Task: estimate the r²SCAN+rVV10 result for Hg2CaCs3Cl9 in P-3m1, no. 164.
Answer: nearest-neighbour bond length d(Hg–Cl) 2.64 angstrom, nearest-neighbour bond length d(Ca–Cl) 2.68 angstrom and nearest-neighbour bond length d(Cs–Cl) 3.73 angstrom

Q: What does DFT (r2SCAN) give for CuYSe2 in Pnma, no. 62?
A: The nearest-neighbour bond length d(Cu–Se) is 2.41 angstrom and the nearest-neighbour bond length d(Y–Se) is 2.78 angstrom.

Task: estimate the r²SCAN+U+rVV10 result for MnZnRb2Cl6 in Fm-3m, no. 225.
Answer: nearest-neighbour bond length d(Zn–Cl) 2.45 angstrom, nearest-neighbour bond length d(Mn–Cl) 2.52 angstrom and nearest-neighbour bond length d(Rb–Cl) 3.51 angstrom

Task: estimate the DFT (r2SCAN) result for MgCaSr2 in Imm2, no. 44.
Answer: nearest-neighbour bond length d(Ca–Mg) 3.40 angstrom and nearest-neighbour bond length d(Sr–Mg) 3.59 angstrom